At the SevenNet-0 (machine-learned potential) level, Mg2Cd5Se2Te5 (space group #160) shows a VRH shear modulus G of 10.49 GPa, a Young's modulus (Voigt–Reuss–Hill average) of 28.67 GPa, an elastic constant C11 of 49.92 GPa, an elastic constant C12 of 27.86 GPa, an elastic constant C13 of 27.10 GPa and an elastic constant C33 of 60.30 GPa. According to SevenNet-l3i5 (machine-learned potential), HfNiPtPd (space group #47) has a VRH shear modulus G of 62.17 GPa, a Young's modulus (Voigt–Reuss–Hill average) of 168.1 GPa, a Hill-averaged Poisson ratio of 0.352, a polycrystalline longitudinal elastic wave velocity vl of 4.316 km/s, a polycrystalline transverse sound velocity of 2.064 km/s and an elastic Debye temperature θD of 278.2 K. According to MACE-MPA-0 (machine-learned potential), LaYTl2S4 (space group P2/m) has a VRH shear modulus G of 21.95 GPa, a Young's modulus (Voigt–Reuss–Hill average) of 55.45 GPa, a Hill-averaged Poisson ratio of 0.263, a polycrystalline longitudinal elastic wave velocity vl of 3.488 km/s, a polycrystalline transverse sound velocity of 1.978 km/s and an elastic Debye temperature θD of 214.9 K. At the PET-OMat-S (machine-learned potential) level, TaRu2 (space group #65) shows a VRH shear modulus G of 94.56 GPa, a Young's modulus (Voigt–Reuss–Hill average) of 252.1 GPa, a Hill-averaged Poisson ratio of 0.333, a polycrystalline longitudinal elastic wave velocity vl of 5.213 km/s, a polycrystalline transverse sound velocity of 2.608 km/s and an elastic Debye temperature θD of 351.2 K. According to PET-MAD-S 1.6 (machine-learned potential), Cd2HgSe2Te (space group #156) has a VRH shear modulus G of 14.30 GPa, a Young's modulus (Voigt–Reuss–Hill average) of 38.66 GPa, an elastic constant C11 of 66.70 GPa, an elastic constant C12 of 33.72 GPa, an elastic constant C13 of 29.73 GPa and an elastic constant C33 of 71.95 GPa. According to PBEsol, K6O2Te (space group #162) has a VRH shear modulus G of 6.68 GPa, a Young's modulus (Voigt–Reuss–Hill average) of 17.42 GPa, an elastic constant C11 of 25.28 GPa, an elastic constant C12 of 11.99 GPa and an elastic constant C13 of 9.65 GPa. According to MACE-MPA-0+D3(BJ) (machine-learned potential), BeZn5SSe5 (space group #6) has a VRH shear modulus G of 29.10 GPa, a Young's modulus (Voigt–Reuss–Hill average) of 76.46 GPa, a Hill-averaged Poisson ratio of 0.314, a polycrystalline longitudinal elastic wave velocity vl of 4.644 km/s, a polycrystalline transverse sound velocity of 2.419 km/s and an elastic Debye temperature θD of 291.1 K. At the r²SCAN level, RaTe3 (space group #113) shows a VRH shear modulus G of 16.21 GPa, a Young's modulus (Voigt–Reuss–Hill average) of 39.88 GPa, an elastic constant C11 of 40.85 GPa, an elastic constant C12 of 23.76 GPa, an elastic constant C13 of 13.79 GPa and an elastic constant C33 of 38.77 GPa. According to PET-MAD-S 1.6+D3(BJ) (machine-learned potential), Al2BP2As (space group #156) has a VRH shear modulus G of 60.82 GPa, a Young's modulus (Voigt–Reuss–Hill average) of 150.3 GPa, an elastic constant C11 of 174.7 GPa, an elastic constant C12 of 50.91 GPa, an elastic constant C13 of 44.85 GPa and an elastic constant C33 of 226.7 GPa. At the PET-OMat-S (machine-learned potential) level, Hf2Ti2CN3 (space group #25) shows a VRH shear modulus G of 155.6 GPa, a Young's modulus (Voigt–Reuss–Hill average) of 387.6 GPa, a Hill-averaged Poisson ratio of 0.246, a polycrystalline longitudinal elastic wave velocity vl of 6.922 km/s, a polycrystalline transverse sound velocity of 4.019 km/s and an elastic Debye temperature θD of 598.5 K. According to PET-OMat-S (machine-learned potential), ordered Mg0.75Zn0.25GeAs2 (space group #1) has a VRH shear modulus G of 27.00 GPa, a Young's modulus (Voigt–Reuss–Hill average) of 69.12 GPa, a largest normal-mode wavenumber at the simulation cell's Brillouin-zone center of 288.6 cm^-1, a mixing energy relative to ZnGeAs2 and MgGeAs2 in the Pna21 structure of 5.041 meV atom⁻¹, a Hill-averaged Poisson ratio of 0.280 and a polycrystalline longitudinal elastic wave velocity vl of 4.562 km/s. At the PBEsol level, SrBa2Br5Cl (space group #8) shows a VRH shear modulus G of 10.63 GPa, a Young's modulus (Voigt–Reuss–Hill average) of 28.50 GPa, a Hill-averaged Poisson ratio of 0.341, a polycrystalline longitudinal elastic wave velocity vl of 3.207 km/s and a polycrystalline transverse sound velocity of 1.575 km/s. At the PET-OMat-S (machine-learned potential) level, Nb3IrPt2 (space group #123) shows a VRH shear modulus G of 106.9 GPa, a Young's modulus (Voigt–Reuss–Hill average) of 277.2 GPa, an elastic constant C11 of 428.1 GPa, an elastic constant C12 of 86.05 GPa, an elastic constant C13 of 154.9 GPa and an elastic constant C33 of 394.9 GPa. At the MACE-MPA-0 (machine-learned potential) level, MgPt2Al (space group #123) shows a VRH shear modulus G of 63.20 GPa, a Young's modulus (Voigt–Reuss–Hill average) of 164.6 GPa, an elastic constant C11 of 217.8 GPa, an elastic constant C12 of 93.57 GPa, an elastic constant C13 of 107.9 GPa and an elastic constant C33 of 195.7 GPa. At the PET-OMAD-S (machine-learned potential) level, ScWV4 (space group #216) shows a VRH shear modulus G of 31.19 GPa, a Young's modulus (Voigt–Reuss–Hill average) of 88.04 GPa, an elastic constant C11 of 204.4 GPa, an elastic constant C12 of 146.0 GPa, an elastic constant C44 of 32.57 GPa and a Hill-averaged Poisson ratio of 0.411. According to PET-MAD-S 1.6 (machine-learned potential), Hf8Ir2AgAu (space group #139) has a VRH shear modulus G of 48.32 GPa, a Young's modulus (Voigt–Reuss–Hill average) of 129.1 GPa, a largest normal-mode wavenumber at the simulation cell's Brillouin-zone center of 167.1 cm^-1, a mixing energy relative to Hf4IrAu and Hf4IrAg in the P4/mmm structure of -2.725 meV atom⁻¹, a Hill-averaged Poisson ratio of 0.336 and a polycrystalline longitudinal elastic wave velocity vl of 3.618 km/s. According to EAM (force field), TiTa2W3 (space group P-3m1) has a VRH shear modulus G of 94.72 GPa, a Young's modulus (Voigt–Reuss–Hill average) of 247.2 GPa, an elastic constant C11 of 356.9 GPa, an elastic constant C12 of 151.9 GPa, an elastic constant C13 of 131.8 GPa and an elastic constant C33 of 354.2 GPa. According to SevenNet-0 (machine-learned potential), K2AuCoO4 (space group #6) has a VRH shear modulus G of 11.11 GPa, a Young's modulus (Voigt–Reuss–Hill average) of 30.29 GPa, a largest normal-mode wavenumber at the simulation cell's Brillouin-zone center of 563.9 cm^-1, a Hill-averaged Poisson ratio of 0.363, a polycrystalline longitudinal elastic wave velocity vl of 3.495 km/s and a polycrystalline transverse sound velocity of 1.620 km/s. At the PET-OMat-S (machine-learned potential) level, Fe2CuAl3 (space group #123) shows a VRH shear modulus G of 83.45 GPa, a Young's modulus (Voigt–Reuss–Hill average) of 210.6 GPa, an elastic constant C11 of 223.0 GPa, an elastic constant C12 of 120.9 GPa, an elastic constant C13 of 111.3 GPa and an elastic constant C33 of 197.5 GPa. According to SevenNet-0 (machine-learned potential), HfSiC2 (space group #26) (remark: doubtful: the cell is unstable against strain in DFT) has a VRH shear modulus G of 52.73 GPa, a Young's modulus (Voigt–Reuss–Hill average) of 143.8 GPa, a Hill-averaged Poisson ratio of 0.363, a polycrystalline longitudinal elastic wave velocity vl of 5.734 km/s, a polycrystalline transverse sound velocity of 2.655 km/s and an elastic Debye temperature θD of 380.6 K. According to GFN1-xTB (tight binding), ordered AlP0.75As0.25 (space group #160) has a VRH shear modulus G of 35.52 GPa, a Young's modulus (Voigt–Reuss–Hill average) of 90.95 GPa, an elastic constant C11 of 124.5 GPa, an elastic constant C12 of 45.53 GPa, an elastic constant C13 of 37.10 GPa and an elastic constant C33 of 132.6 GPa. At the SevenNet-0 (machine-learned potential) level, Mn3Pb (space group #194) shows a VRH shear modulus G of 37.39 GPa, a Young's modulus (Voigt–Reuss–Hill average) of 94.31 GPa, an elastic constant C11 of 129.5 GPa, an elastic constant C12 of 58.20 GPa, an elastic constant C13 of 18.12 GPa and an elastic constant C33 of 145.5 GPa. According to MACE-MPA-0 (machine-learned potential), YZrSnC (space group #186) has a VRH shear modulus G of 52.02 GPa, a Young's modulus (Voigt–Reuss–Hill average) of 128.5 GPa, an elastic constant C11 of 154.0 GPa, an elastic constant C12 of 54.88 GPa, an elastic constant C13 of 35.92 GPa and an elastic constant C33 of 167.0 GPa. According to Stillinger-Weber (force field), ordered Hg0.5Cd0.5S0.5Se0.5 (space group #186) has a VRH shear modulus G of 27.86 GPa, a Young's modulus (Voigt–Reuss–Hill average) of 72.26 GPa, an elastic constant C11 of 99.71 GPa, an elastic constant C12 of 42.77 GPa, an elastic constant C13 of 37.00 GPa and an elastic constant C33 of 101.2 GPa.